DFT results

formula, symmetry, case, method, remark, result
monoclinic HfO₂, "P2₁/c, #14", "Rh interstitial defect (Rhᵢ), N↑ − N↓ equivalent to 0 μB at q = +3 and 1 μB at q = +2", HSE06, a lower electronic state was found; such values missed their lab check, emission width at 0 K (electron capture at charge +3) 0.66 eV
4H-SiC, P63mc, "interstitial Mo, net spin 1 μB at charge +1 and 0 μB at charge 0", r²SCAN, such values missed their lab check, emission width at 0 K (electron capture at charge +1) 0.34 eV; emission width at 0 K (hole capture at charge 0) 0.37 eV